Calculated properties

[ωB97M-V//ωB97X-D3(BJ)] gaseous RhCp(CO)(thf), name: carbonyl(cyclopentadienyl)(tetrahydrofuran)rhodium (remark: not checked against measurements; spin-contaminated; lacks the spin-orbit correction): vertical detachment energy (VDE) of the anion as a loosely bound fragment complex = 2.06 eV
[B2GP-PLYP-D3(BJ)//ωB97X-D3(BJ)] gaseous Mo(PMe3), name: (trimethylphosphine)molybdenum (remark: not checked against measurements): vertical detachment energy (VDE) of the anion as a loosely bound fragment complex = 0.68 eV
[r2SCAN-D4//ωB97X-D3(BJ)] gaseous Co(CO)2(NO)(NCMe), name: (acetonitrile)dicarbonyl(nitrosyl)cobalt (remark: not checked against measurements; an electronic state is unsure): vertical detachment energy (VDE) of the anion as a loosely bound fragment complex = 2.69 eV
[CCSD(T)//ωB97X-D3(BJ)] gaseous TiF4(PH3), name: tetrafluoro(phosphine)titanium (remark: not checked against measurements; a large triples correction): vertical detachment energy (VDE) of the anion as a loosely bound fragment complex = 2.82 eV
[PBE0-D3(BJ)//ωB97X-D3(BJ)] gaseous CoCp(C4H6), name: (butadiene)(cyclopentadienyl)cobalt (remark: not checked against measurements; a ground state's spin is unsure): VDE (rearranged anion) = 0.85 eV
[PBE0-D3(BJ)//ωB97X-D3(BJ)] gaseous MoCl3(NCMe)2, name: bis(acetonitrile)trichloromolybdenum (remark: not checked against measurements; a ground state's spin is unsure): vertical detachment energy (VDE) of the anion as a loosely bound fragment complex = 3.03 eV
[CCSD(T)//ωB97X-D3(BJ)] gaseous TaI5, name: tantalum pentaiodide (remark: not checked against measurements; this method's vertical and adiabatic electronic energies are in an impossible order, so at least one is poor; probably a little low, as the bonds to iodine come out too short): vertical detachment energy of the anion = 2.94 eV